HSE06 ΔSCF on r²SCAN geometries predicts that a defect pair of In-site Al and In-site Si in c-indium sesquioxide (charge +1, on the In site with 6 O at 2.18 Å and the In site with 6 O at 2.13 to 2.23 Å, atom: Al with 5 O at 1.84 to 1.96 Å, part of the defect) (remark: such values missed their lab check, which had only other elements) has an Al 2p core-level binding energy shift relative to substitutional Al on the In site in charge state 0 of 0.15 eV.

r²SCAN molecular dynamics predicts that the recoil ejection of SiH from the surface of Si(100)-(2×1), with one NH2 and one H on each dimer, and every NH2 on the same side of the row (individual trajectory after a 9.659 eV surface-normal kick toward the vacuum on SiH as a whole, linked to the slab by 3 Si–Si bonds, its Si located 2.28 Å below the uppermost atom, 1.18 nm² cell at 0 K) has a force pulling the SiH fragment back toward the surface at 6.85 fs of 3.70 eV/Å, a force pulling the SiH fragment back toward the surface at 14.22 fs of 4.98 eV/Å, a force pulling the SiH fragment back toward the surface at 22.77 fs of 4.62 eV/Å, a force pulling the SiH fragment back toward the surface at 33.27 fs of 1.67 eV/Å, a force pulling the SiH fragment back toward the surface at 46.27 fs of 1.14 eV/Å and a force pulling the SiH fragment back toward the surface at 62.04 fs of 1.21 eV/Å.

r²SCAN-D4//ωB97X-D3(BJ) gives the gas-phase dissociative electron attachment e⁻ + ZnMe(NC4H8) → ZnMe + NC4H8⁻ (ligand: pyrrolidino) (remark: not checked against measurements) a thermodynamic threshold (T = 0 K) of 2.25 eV.

ωB97M-V//ωB97X-D3(BJ) predicts that the gas-phase abstraction SiCl4 + H → SiCl3 + HCl (remark: this method missed its lab check on activation energies) has an enthalpy of activation at 298 K (doublet pathway, from separated reactants) of 83.4 kJ/mol.

BEEF-vdW on rescaled rev-vdW-DF2 geometries predicts that the Al-terminated Al3Ta(110) surface with one Al atom at 4.0 Å depth replaced by Cu (remark: the same calculation in rev-vdW-DF2 missed its lab check on pure metals) has a Cu_Al defect formation energy with chemical potentials from solid Cu and solid Al of 0.65 eV.

r2SCAN predicts that polar orthorhombic HfO2 with Ti substituting for 18.8% of the cations (zero stress, single Hf26Ti6O64 SQS, single domain, axis 1 ∥ long axis, axis 3 ∥ P (fluorite reference)) (remark: not checked against measurements; uncertain, as one strain is very soft; functionals disagree widely) has a 33 component of the piezoelectric strain tensor d of -9.3 pm/V.

scalar-relativistic r²SCAN gives the Fe + Pd system (two neutral atoms in free space) (lowest-lying state found, unrestricted orbitals) a ⟨S²⟩(R = 0.7 Å) of 2.07, a ⟨S²⟩(R = 0.8 Å) of 2.10, a ⟨S²⟩(R = 0.9 Å) of 2.12, a ⟨S²⟩(R = 1 Å) of 2.13, a ⟨S²⟩(R = 1.1 Å) of 2.15 and a ⟨S²⟩(R = 1.2 Å) of 2.01.

optB88-vdW//rev-vdW-DF2 gives Nb(cyclo[CCHCHCHCH])Cp adsorbed on Si-terminated NbSi2(10-12) (remark: the same calculation in rev-vdW-DF2 missed its lab check) a formation energy referenced to solid Nb and gas-phase CH4 and H2 of 9.08 eV.

r²SCAN+rVV10 with PBEsol's Born charges and ε∞ gives Mg-substituted SrTiO3 perovskite (1 Mg replacing Ti, 1 O vacancy, 4-f.u. cell) (stress-free Pm cell, most stable ordering found, pseudocubic frame with a ≤ b ≤ c, single-domain state at 0 K, strain held fixed) (remark: this method missed its lab check; a very soft mode makes the permittivity uncertain along one axis; the cell is polar, so this may be a frozen ferroelectric's response; omits the quantum motion that keeps real SrTiO3 non-polar) a smallest principal static dielectric constant εs,min of 66.3, a median eigenvalue of the static permittivity tensor εs of 80.9 and a largest principal static dielectric constant of 291.

HSE06 gives an interstitial Cu atom in alpha-quartz silicon(IV) oxide [P3221, #154] (most stable configuration of each charge state) (remark: not checked against measurements) a min eig(Pij), elastic dipole tensor, q = +1, EF − E_VBM = 0 (positive for expansion) of 0.8 eV, an intermediate principal double-force moment of the defect (elastic dipole, positive = expansive), charge +1, Fermi level at the top of the valence band of 1.1 eV and a maximum principal elastic dipole, charge +1, EF − E_VBM = 0 (positive for expansion) of 3.9 eV.

rev-vdW-DF2 with spin-orbit coupling predicts that a 5-layer stack of BN in Ab Bc Ab Bc Cb stacking (sites lettered from the bottom, anions in capitals) (remark: not checked against measurements) has a V_2 − V_1 (mean electrostatic potential at each layer's atoms, layers numbered from the bottom) of 157.2 mV, a V_3 − V_2 (mean electrostatic potential at each layer's atoms, layers numbered from the bottom) of -129.0 mV, a V_4 − V_3 (mean electrostatic potential at each layer's atoms, layers numbered from the bottom) of 132.8 mV and a V_5 − V_4 (mean electrostatic potential at each layer's atoms, layers numbered from the bottom) of -24.3 mV.

r2SCAN predicts that Al [Fm-3m] (in shear on (111) along [1-10], other stresses relaxed) (remark: past the first instability in r2SCAN) has a ρv² of the slowest elastic wave under 17.5% shear strain of 6.8 GPa.

HSE06 gives interstitial H near the interface of nitrided SiO2 on 4H-SiC(11-20) (5.5 Å into the amorphous SiO2 from interface 1, bonded to 1 O at charge +1, bonded to 1 Si at charge -1) (remark: one site in one model) a M_tot (spin) for charge state 0 of 1 μB, an IAO-based partial atomic charge on H at total charge 0 of 0.01 e and a maximum Hirshfeld spin moment on a single atom (H), charge state 0 of 0.89 μB.

ωB97M-V//ωB97X-D3(BJ) gives the gas-phase dissociation ZnCl(hfac) → ZnCl + hfac (hfac: hexafluoroacetylacetonato) (remark: not checked against measurements) a bond dissociation energy (BDE) at 0 K of 4.25 eV.

r²SCAN on HSE06 geometries predicts that O on C's site next to P on Si's site in 4H-SiC [P63mc] (4H polytype, charge +2, spin 1/2, on the hexagonal site of C and the quasi-cubic site of Si, about Cs symmetry, nucleus: C with 4 Si at 1.88 to 1.89 Å, 4.58 Å from the atom with the most spin) has a N↑ − N↓ in the atom's Voronoi cell of 0.021 electrons.

r²SCAN+rVV10 predicts that Hf(OMe)4 adsorbed on bare Mo(110) (intact molecule, surface coverage 0.89 nm^-2) has a Bader net charge on the adsorbed molecule or its fragments of -0.49 e and a ΔΦ_ads of -1.15 eV.